DFT results

process e⁻ + SiOF(OH) → SiOF⁻ + OH (DEA, gas phase) | r2SCAN-D4//ωB97X-D3(BJ) (remark: not checked against measurements) | Eth (thermochemical, 0 K) 2.43 eV
the gas-phase dissociative ionization e⁻ + ZnMe(StBu) → Zn(StBu)⁺ + CH3 + 2 e⁻ | B2GP-PLYP-D3(BJ)//ωB97X-D3(BJ) (remark: not checked against measurements) | Eth (thermochemical, 0 K) 10.54 eV
dissociative ionization of gaseous HfCl4(PH3) by electron impact to give HfCl4 + PH3⁺ + 2 e⁻ | PBE0-D3(BJ)//ωB97X-D3(BJ) (remark: not checked against measurements) | Eth (thermochemical, 0 K) 10.17 eV
electron-attachment-induced cleavage of vapor-phase InHBr into neutral InBr and the atomic hydrogen anion | PBE0-D3(BJ)//ωB97X-D3(BJ) (remark: not checked against measurements) | Eth (thermochemical, 0 K) 0.23 eV
electron-attachment-induced cleavage of vapor-phase InH2(NiPr2) into neutral InH(NiPr2) and the atomic hydrogen anion | ωB97M-V//ωB97X-D3(BJ) (remark: not checked against measurements) | Eth (thermochemical, 0 K) 2.31 eV
gas-phase dissociative ionization e⁻ + AlH2(SiMe3) → AlH(SiMe3)⁺ + H + 2 e⁻ | PBE0-D3(BJ)//ωB97X-D3(BJ) (remark: not checked against measurements) | Eth (thermochemical, 0 K) 9.35 eV
gas-phase dissociative electron attachment e⁻ + GeMe2Et → GeMe2 + C2H5⁻ | r2SCAN-D4//ωB97X-D3(BJ) (remark: not checked against measurements; a structure keeps a stray imaginary mode) | Eth (thermochemical, 0 K) 2.31 eV
gas-phase dissociative electron attachment e⁻ + SnH(OMe)2 → SnH(OMe) + OCH3⁻ | ωB97M-V//ωB97X-D3(BJ) (remark: not checked against measurements) | Eth (thermochemical, 0 K) 0.24 eV
electron-attachment-induced fragmentation of vapor-phase TiF3 into TiF2⁻ and neutral F | ωB97M-V//ωB97X-D3(BJ) (remark: not checked against measurements) | Eth (thermochemical, 0 K) 5.22 eV
electron-attachment-induced fragmentation of vapor-phase In(SiCl3)Cl2 into In(SiCl3)Cl⁻ and neutral Cl | r2SCAN-D4//ωB97X-D3(BJ) (remark: not checked against measurements) | Eth (thermochemical, 0 K) 0.64 eV
gas-phase dissociative electron attachment e⁻ + InH3(NCMe) → InH2(NCMe) + H⁻, NCMe: acetonitrile | r2SCAN-D4//ωB97X-D3(BJ) (remark: not checked against measurements) | Eth (thermochemical, 0 K) 2.34 eV
dissociative ionization of gaseous WOCl4(C2H4) by electron impact to give WOCl4 + C2H4⁺ + 2 e⁻ | ωB97M-V//ωB97X-D3(BJ) (remark: not checked against measurements) | Eth (thermochemical, 0 K) 10.51 eV
gas-phase electron-impact dissociative ionization In(PH3) + e⁻ → PH3⁺ + In + 2e⁻ | B2GP-PLYP-D3(BJ)//ωB97X-D3(BJ) (remark: not checked against measurements) | Eth (thermochemical, 0 K) 9.82 eV
gas-phase dissociative electron attachment e⁻ + ZnEtF → ZnEt + F⁻ | ωB97M-V//ωB97X-D3(BJ) (remark: not checked against measurements) | Eth (thermochemical, 0 K) 2.15 eV
electron-attachment-induced cleavage of vapor-phase TaO2I into neutral TaOI and the atomic oxygen anion | r2SCAN-D4//ωB97X-D3(BJ) (remark: not checked against measurements; a ground state's spin is unsure) | Eth (thermochemical, 0 K) 5.59 eV
gas-phase dissociative electron attachment e⁻ + Rh(acac)(CO) → Rh(acac)⁻ + CO, acac: acetylacetonato | PBE0-D3(BJ)//ωB97X-D3(BJ) (remark: not checked against measurements; a ground state's spin is unsure) | Eth (thermochemical, 0 K) 1.76 eV
gas-phase ion-pair formation e⁻ + SiMe(OMe)2 → Si(OMe)2⁺ + CH3⁻ + e⁻ | PBE0-D3(BJ)//ωB97X-D3(BJ) (remark: not checked against measurements) | Eth (thermochemical, 0 K) 10.32 eV
reaction NiBr(NH2)(g) + e⁻ → Ni(NH2)⁺(g) + Br(g) + 2e⁻ | PBE0-D3(BJ)//ωB97X-D3(BJ) (remark: not checked against measurements) | Eth (thermochemical, 0 K) 11.23 eV
gas-phase dissociative electron attachment e⁻ + GeH3Me → GeH3⁻ + CH3 | r2SCAN-D4//ωB97X-D3(BJ) (remark: not checked against measurements) | Eth (thermochemical, 0 K) 1.48 eV
NSi2H6⁻ + ZrCl3 fragmentation channel in DEA to gaseous ZrCl3(NSi2H6) | r2SCAN-D4//ωB97X-D3(BJ) (remark: not checked against measurements) | Eth (thermochemical, 0 K) 1.59 eV
gas-phase dissociative ionization e⁻ + SiCpH2 → SiH2⁺ + Cp + 2 e⁻ | B2GP-PLYP-D3(BJ)//ωB97X-D3(BJ) (remark: not checked against measurements) | Eth (thermochemical, 0 K) 11.03 eV
gas-phase dissociative ionization e⁻ + BH(OEt) → BH + OEt⁺ (rearranged) + 2 e⁻ | CCSD(T)//ωB97X-D3(BJ) (remark: not checked against measurements) | Eth (thermochemical, 0 K) 11.31 eV
process e⁻ + NbO(OH)2 → NbO(OH)⁻ + OH (DEA, gas phase) | ωB97M-V//ωB97X-D3(BJ) (remark: not checked against measurements; a ground state's spin is unsure) | Eth (thermochemical, 0 K) 4.27 eV
the gas-phase ion-pair formation e⁻ + CH2NHMe → NHMe⁺ (rearranged) + CH2⁻ + e⁻, parent molecule: methylaminomethyl radical | B2GP-PLYP-D3(BJ)//ωB97X-D3(BJ) (remark: not checked against measurements) | Eth (thermochemical, 0 K) 9.60 eV